| Formula | Theory | Remark | Result |
|---|---|---|---|
| P212121 BaSiO3(001) on P63/mmc MoTe2(0001) | r2SCAN+rVV10 with HSE06 band edges | - | hole barrier from BaSiO3 into MoTe2 -1.42 eV; electron barrier from MoTe2 into BaSiO3 3.83 eV |
| Fm-3m BaSe(100) on Fm-3m MgO(100) | r2SCAN+rVV10 with HSE06 band edges | - | hole barrier from BaSe into MgO 1.60 eV; electron barrier from MgO into BaSe -2.43 eV |
| Fm-3m SrCl2(111) on P63/mmc BaNiO3(10-10) | r2SCAN+rVV10 with HSE06 band edges | - | hole barrier from SrCl2 into BaNiO3 -2.86 eV; electron barrier from BaNiO3 into SrCl2 0.588 eV |
| KMgF3 (110)/SrSnO3 (001) junction, fit 3 | r2SCAN+rVV10 with HSE06 band edges | - | hole barrier from KMgF3 into SrSnO3 -2.96 eV; electron barrier from SrSnO3 into KMgF3 3.27 eV |
| NaCl (100)/cubic ZnS (110) junction | r2SCAN+rVV10 with HSE06 band edges | - | hole barrier from NaCl into ZnS -1.67 eV; electron barrier from ZnS into NaCl 1.62 eV |
| P42/mnm ZnF2(100) on P-3m1 HfS2(0001) | r2SCAN+rVV10 with HSE06 band edges | - | hole barrier from ZnF2 into HfS2 -3.23 eV; electron barrier from HfS2 into ZnF2 1.07 eV |
| I-42d SiO2(100) on R-3 MgTiO3(10-14), fit 2 | r2SCAN+rVV10 with HSE06 band edges | - | hole barrier from SiO2 into MgTiO3 -1.16 eV; electron barrier from MgTiO3 into SiO2 1.41 eV |
| cubic ZnS (110)/RbHoSe2 (10-14) junction | r2SCAN+rVV10 with HSE06 band edges | 4f levels left out | hole barrier from ZnS into RbHoSe2 -0.973 eV; electron barrier from RbHoSe2 into ZnS -0.133 eV |